GGA-PBE predicts that rhombohedral Na₂SiB₃ (space group R3̄m) has an E_form of -0.02 eV/atom.
r²SCAN gives monoclinic LiCr₂F₆ (space group C2/c) an E_form of -3.00 eV/atom.
r²SCAN gives tetragonal ThFe₄Si₄ (space group I4/mmm) an E_form of -0.40 eV/atom.
r²SCAN gives Nb2FeC (space group P63/mmc) an E_form of -0.19 eV/atom.
r²SCANh predicts that rhombohedral CaMgSe₂ (space group R3̄m) has an E_form of -1.91 eV/atom.
r²SCAN gives Mn2Hg15O3 (space group P1) an E_form of -0.47 eV/atom.
r²SCAN predicts that tetragonal Bi₂ThO₄Cl₂ (space group I4/mmm) has an E_form of -2.31 eV/atom.
r²SCAN predicts that hexagonal ScTiNi₂Ga₂ (space group P6₃/mmc) has an E_form of -0.60 eV/atom.
GGA-PBE gives trigonal Hg₂SI₂ (space group P3m1) an E_form of -0.16 eV/atom.
r²SCAN gives BeAl2C2 (space group I-42d) an E_form of -0.24 eV/atom.
GGA-PBE gives orthorhombic CaSO₄ (calcium sulfate) (space group Cmcm) an E_form of -2.16 eV/atom. In the lab, it shows a formation enthalpy of -1434.1 kJ/mol (insoluble anhydrite, 298.15 K).
r²SCAN+D4 gives tetragonal La₂Pt₂CdH₅ (space group P4/mbm) an E_form of -0.62 eV/atom.
GGA-PBE gives cubic YF₃ (yttrium fluoride) (space group Pm3̄m) an E_form of -4.11 eV/atom. As measured, YF3 (Pnma) has a formation enthalpy of -1718.8 kJ/mol, or -4.4535 eV/atom (298 K).
r²SCAN gives tetragonal K₄Na₂Os₂O₁₁ (space group P4mm) an E_form of -1.54 eV/atom.
r²SCAN gives RhPtBi3Sb (space group Cm) an E_form of -0.21 eV/atom.
r²SCAN+rVV10 predicts that Fe5GeTe2 (space group I4/mmm) has an E_form of -0.04 eV/atom.